Crystal & Symmetry & Case & experimental value & Method & Remark & Result \\
\hline
orthorhombic AsN (arsenic mononitride) & Cmc21 & nanosheet, 3-layer-thick film & - & rev-vdW-DF2 & - & average nearest-neighbour interatomic distance 1.911 angstrom; thickness between the outermost atoms 12.39 angstrom; average spacing between adjacent layers 5.106 angstrom \\
monoclinic SnZn2SiN4 & Pc & - & - & MACE-MPA-0 (machine-learned potential) & - & isotropic shear modulus μ (Hill approximation) 79.17 GPa; Young's modulus E in the Hill approximation 202.5 GPa; ω_max(Γ) of the simulation cell 753.2 cm⁻¹ \\
trigonal GeSi5C5Sn & P3m1 & - & - & DFT (LDA) & - & electronic density of states near the Fermi level (within about 0.4 eV) 0.124 states/eV per atom \\
monoclinic AlIn3P2As2 & Cm & (010) slab, 6.2 Å thick layer & - & DFT (PBEsol) & - & electron affinity 4.76 eV \\
TaNbAsP & Imm2 & (010) surface, 3.4 Å film & - & DFT (PBEsol) & doubtful & vacuum work function 4.94 eV \\
tetragonal Tc2ThSi2 & I4/mmm & neutral Si-on-Tc antisite, 25-atom supercell, +1.6% in-plane biaxial strain, (001)-oriented in the ordered crystal's frame, pure-element reservoirs & - & AM05 & doubtful: it includes the strain energy of another functional's geometry & formation enthalpy 0.48 eV \\
rhombohedral GaInPSb & R3m & (11-20) slab, 4.3 Å thick layer & - & DFT (PBE) & - & ionisation energy 5.20 eV \\
MoWTe3Se & - & nanosheet & - & LAK & doubtful & electron affinity 3.63 eV \\
β-gallium sesquioxide & - & N on the O site (site 3 of 3), substituted fraction x = 1/18 & - & DFT (r2SCAN) & - & a 12.29 angstrom; b lattice parameter 3.045 angstrom; unit-cell edge length c 5.821 angstrom; mean dopant-site bond length (CN = 3) 1.937 angstrom; volume change per atom 0.820 % \\
NiSnO2Cl2 & Pmm2 & neutral Ni vacancy, 24-atom cell & - & rev-vdW-DF2 & doubtful: the moment doesn't fit the electron count, so bands are partly filled on this k-mesh & theoretical E_LUMO − E_HOMO 0.000 eV \\
rhombohedral GaInO3 & R3c & - & - & DFT (PBEsol) & - & isotropic shear modulus μ (Hill approximation) 75.03 GPa; Young's modulus E in the Hill approximation 196.9 GPa; elastic stiffness constant C11 323.9 GPa; elastic stiffness constant C12 158.0 GPa; elastic stiffness constant C13 104.1 GPa; elastic stiffness constant C33 234.5 GPa \\
ScInN2 & P4/mmm & (110) surface, 4.6 Å film & - & DFT (PBEsol) & doubtful: the gap is so narrow that the bands may be crossed or inverted & theoretical energy gap 0.05 eV \\
monoclinic PdPtSe4 & P21/c & - & - & HSE03 & - & theoretical energy gap 0.80 eV \\
rhombohedral Sn2ZnCdO6 & R3 & In on the Sn site (site 1 of 2), substituted fraction x = 1/8 & - & AM05 & doubtful & total spin magnetic moment of the cell 0.001 μ_B; largest single-site spin moment (m_max) 0.000 μ_B \\
PbCdSSe & R3m & (11-20) surface, 6.1 Å film & - & HSE06@PBE & - & ionisation energy 5.46 eV \\
trigonal GeSi2C2Sn & P3m1 & (11-20) slab, 7.0 Å thick layer & - & DFT (PBE) & doubtful: it includes the strain energy of another functional's geometry & surface energy γ 0.90 J/m^2 \\
InGa3Sb4 & Amm2 & Sn substituting for Sb (next to 2 Ga and 2 In), 6.25% Sn & - & DFT (PBE) & - & a 4.439 angstrom; b lattice parameter 8.941 angstrom; unit-cell edge length c 12.68 angstrom; mean dopant-site bond length (CN = 4) 2.707 angstrom; volume change per atom -0.007 % \\
Sc2FeCoRh2 & C2/m & - & - & DFT (PBE) & - & theoretical density 7.430 g/cm^3; average nearest-neighbour interatomic distance 2.583 angstrom; average distance d_avg from Fe to the 6 nearest atoms 2.471 angstrom; average distance d_avg from Co to the 6 nearest atoms 2.511 angstrom \\
hexagonal ZnKP & P63/mmc & neutral missing K atom, (0001) biaxial strain ε = -1%, 24-atom cell, relative to the pure elements & - & vdW-DF-C09 & - & formation enthalpy 2.59 eV \\
hexagonal Nb4C2PS & P-6m2 & - & - & DFT (PBE) & - & bulk modulus B_0 207 GPa \\
monoclinic BiSbSeTe2 & P21/m & - & - & PBE+D3(BJ) & - & average volume per atom 31.0 Å³/atom \\
trigonal In3NAsSb & P3m1 & - & - & SevenNet-0 (machine-learned potential) & without LO-TO splitting & highest phonon wavenumber at q = 0 (without LO–TO splitting) 440 cm⁻¹ \\
orthorhombic NbHf2N3 & Immm & (001) slab, 4.7 Å thick layer & - & revPBE & - & vacuum work function 3.15 eV \\
B3 beryllium telluride & - & (110) slab, 17.8 Å thick layer & bulk BeTe (zinc blende, F-43m): smallest direct gap 4.1 eV (300 K, optical reflection) & revPBE & - & theoretical smallest valence-to-conduction band gap at the same k-point 2.552 eV \\